Simulation summary

According to LAK on r²SCAN geometries, a Ga atom (neighbours O at 1.78, 1.83, 1.88 and 1.90 Å; nearest metal Ga at 2.97 Å; 4.34 Å from the defect) at an O vacancy (charge +1; the missing O was bonded to 3 Ga; nearest metals Ga at 1.8 Å, Ga at 1.8 Å, Ga at 2.6 Å, Ga at 3.5 Å and Ga at 3.5 Å) in amorphous Ga-Zn oxide (Ga:Zn = 2:1) (remark: a learned potential made the glass; this form is never the stable one in HSE06) has a l = 0 component of the spin population in the atom's PAW augmentation sphere of 0.003 electrons, a l = 1 projected spin population in the atom's PAW augmentation sphere of 0.003 electrons and an atomic d spin population ρ$_d$ within the PAW radius of 0.001 electrons.

According to r2SCAN meta-GGA, a Ga atom (neighbours O at 1.87, 1.87, 1.90, 1.92 and 2.17 Å; nearest metal Zn at 3.08 Å; 4.19 Å from the defect) at an O vacancy (charge +1; the missing O was bonded to 3 Ga; nearest metals Ga at 1.7 Å, Ga at 2.7 Å, Ga at 3.2 Å, Zn at 3.3 Å and Zn at 3.4 Å) in amorphous In-Ga-Zn-O (In:Ga:Zn = 1:2:1) (remark: a learned potential made the glass; this form is never the stable one in HSE06) has a l = 0 component of the spin population in the atom's PAW augmentation sphere of 0.003 electrons, a l = 1 projected spin population in the atom's PAW augmentation sphere of 0.000 electrons and an atomic d spin population ρ$_d$ within the PAW radius of 0.001 electrons.